Crystal & Symmetry & Theory & Net moment [μB per atom] \\
\hline
cubic thorium monoarsenide & Fm-3m & DFT-LDA & 0.00 \\
tetragonal HgGa$_4$As$_4$S & I-4 & r²SCAN & 0.00 \\